{"compound": "bixbyite In2O3(001) capped with amorphous Al2O3", "system": "O atom (bonded to 4 In at 2.12 to 2.22 Å; 7.4 Å into the bixbyite In2O3 from the interface) in a stack", "method": "r²SCAN ΔSCF on HSE06 geometries", "remark": "atoms' shifts narrowly missed their lab check; one small model of the interface", "core-level O 1s binding-energy shift (relative to the mean line inside the bixbyite In2O3) [eV]": 0.04}
{"compound": "a-InGaZnO4 cooled at a rate of 3 × 10¹² K/s", "system": "O atom (neighbours Ga at 1.88 Å (which has 4 O), Ga at 2.00 Å (5 O), In at 2.18 Å (5 O), In at 2.28 Å (5 O); 2.24 Å from the defect) at an O vacancy (charge 0; the missing O was bonded to 3 In; nearest metals In at 1.7 Å, In at 2.1 Å, In at 2.4 Å, Ga at 2.9 Å and Ga at 3.5 Å)", "method": "LAK ΔSCF on r²SCAN geometries", "remark": "not checked against measurements; a learned potential made the glass", "O 1s core-level binding energy shift relative to the O average in the defect-free film [eV]": 0.56}
{"compound": "A-type La2O3", "system": "silicon-for-lanthanum substitution (Si_La), charge +1, atom: O with 5 La at 2.38 to 2.86 Å, 3.6 Å from the defect", "method": "PBEsol ΔSCF on r²SCAN geometries", "remark": "such values missed their lab check", "O 1s binding energy shift with respect to the corresponding site in the pristine bulk [eV]": -0.18, "O 1s binding energy minus its site-averaged value in the defect-free lattice [eV]": -0.43}
{"compound": "amorphous GaZnO_x (Ga/Zn = 1/2)", "system": "O atom (neighbours Ga at 1.85 Å (which has 4 O), Zn at 1.98 Å (4 O), Zn at 2.00 Å (4 O), Zn at 2.31 Å (4 O); 3.37 Å from the defect) at an O vacancy holding one H (charge +1; as H on metal; the missing O was bonded to 2 Ga and 1 Zn; nearest metals Ga at 1.8 Å, Zn at 1.9 Å, Zn at 2.5 Å, Ga at 3.2 Å and Zn at 3.6 Å)", "method": "LAK ΔSCF on r²SCAN geometries", "remark": "not checked against measurements; a learned potential made the glass; includes a lasting rearrangement of the glass; without the cell's charged background, about 0.2 eV higher per unit of positive charge", "O 1s core-level binding energy shift relative to the O average in the defect-free film [eV]": 0.54}
{"compound": "amorphous In-Ga oxide (In:Ga = 1:1)", "system": "O atom (neighbours Ga at 1.81 Å (which has 4 O), In at 2.11 Å (5 O), In at 2.16 Å (5 O); 2.61 Å from the defect) at an O vacancy holding one H (charge +1; as H on metal; the missing O was bonded to 1 In and 3 Ga; nearest metals Ga at 1.8 Å, In at 2.0 Å, Ga at 2.5 Å, Ga at 2.7 Å and Ga at 3.0 Å)", "method": "HSE06 ΔSCF on r²SCAN geometries", "remark": "not checked against measurements; a learned potential made the glass; without the cell's charged background, about 0.2 eV higher per unit of positive charge", "O 1s core-level binding energy shift relative to the O average in the defect-free film [eV]": 0.01}
{"compound": "amorphous oxide with a metal composition of In:Ga:Zn = 3:1:1", "system": "O atom (neighbours In at 2.15 Å (which has 5 O), In at 2.17 Å (4 O), In at 2.24 Å (5 O), In at 2.43 Å (7 O); 2.84 Å from the defect) at an O vacancy holding two H (charge 0; as two H on metals; the missing O was bonded to 3 In; nearest metals In at 2.0 Å, In at 2.2 Å, In at 2.5 Å, Zn at 2.6 Å and In at 3.6 Å)", "method": "HSE06 ΔSCF on r²SCAN geometries", "remark": "not checked against measurements; a learned potential made the glass", "O 1s core-level binding energy shift relative to the O average in the defect-free film [eV]": 0.11}
{"compound": "amorphous HfO2/monolayer MoS2 stack", "system": "O atom (bonded to 3 Hf at 1.98 to 2.23 Å; 1.4 Å from the defect's centre; 4.5 Å into the amorphous HfO2 from the interface) at interstitial H (charge +1; 3.7 Å into the amorphous HfO2 from the interface) in a stack", "method": "PBEsol ΔSCF on HSE06+D3(BJ) geometries", "remark": "atoms' shifts narrowly missed their lab check; one small model of the interface", "O 1s BE shift vs. the same atom without the defect [eV]": 0.54, "O 1s core-level shift in the initial-state approximation, with respect to the same atom in the absence of the defect [eV]": 0.45, "final-state component of the O 1s CLS vs. the same atom in the defect-free cell [eV]": 0.09}
{"compound": "amorphous oxide with a metal composition of In:Ga:Zn = 2:1:1", "system": "O atom (of a hydroxyl; neighbours In at 2.20 Å (which has 5 O), In at 2.27 Å (6 O), In at 2.42 Å (6 O); H at 0.970 Å; 0.97 Å from the defect) at interstitial H (charge +1; as a hydroxyl; nearest metals In at 2.6 Å, In at 2.7 Å, In at 2.7 Å, Zn at 2.8 Å and Ga at 3.2 Å)", "method": "HSE06 ΔSCF on r²SCAN geometries", "remark": "a learned potential made the glass; without the cell's charged background, about 0.2 eV higher per unit of positive charge", "O 1s core-level binding energy shift relative to the O average in the defect-free film [eV]": 2.27}
{"compound": "α-cristobalite SiO2(101) surface with 4.9 single silanol groups per nm²", "system": "O atom (in C2H7HfO3Zn; bonded to H and Hf; accepting an H bond from O) of the adsorbed product of the step Hf-O-H* + ZnEt2 → Hf-O-ZnEt* + C2H6 (earlier: HfCl4 binds at O-H and loses Cl as HCl, then H2O replaces the grafted group's Cl with OH, releasing HCl (three times)), coverage 0.61 per nm²", "method": "HSE06 ΔSCF on r²SCAN+rVV10 geometries", "remark": "not checked against measurements; the product may have lower forms", "O 1s CLS relative to O coordinated to 2 H in an isolated H2O molecule [eV]": -2.19}
{"compound": "4H-SiC", "system": "oxygen–boron complex (O_C–B_C), 4H polytype, charge +1, on the C site with 4 Si at 1.89 Å and the C site with 4 Si at 1.88 to 1.90 Å, atom: O with 4 Si at 1.89 to 2.33 Å, part of the defect", "method": "PBEsol ΔSCF on r²SCAN geometries", "remark": "such values missed their lab check", "O 1s XPS chemical shift vs. O on the C site (q = +2) [eV]": -0.57}
{"compound": "orthorhombic HfO2(100) slab supported on non-crystalline Al2O3", "system": "O atom (bonded to 4 Hf at 2.10 to 2.27 Å; 5.4 Å into the orthorhombic HfO2 from the interface) in a stack", "method": "r²SCAN ΔSCF on HSE06 geometries", "remark": "atoms' shifts narrowly missed their lab check; one small model of the interface", "O 1s CLS (ref. mean BE inside o-HfO2) [eV]": 0.23}
{"compound": "amorphous InGaO_x (In/Ga = 2/1)", "system": "O atom (neighbours Ga at 1.92 Å (which has 4 O), Ga at 1.93 Å (6 O), In at 2.23 Å (4 O), In at 2.62 Å (7 O); 2.34 Å from the defect) at an O vacancy (charge 0; the missing O was bonded to 2 In and 1 Ga; nearest metals In at 1.5 Å, In at 1.8 Å, Ga at 1.9 Å, Ga at 3.5 Å and In at 3.6 Å)", "method": "LAK ΔSCF on r²SCAN geometries", "remark": "not checked against measurements; a learned potential made the glass", "O 1s core-level binding energy shift relative to the O average in the defect-free film [eV]": -0.31}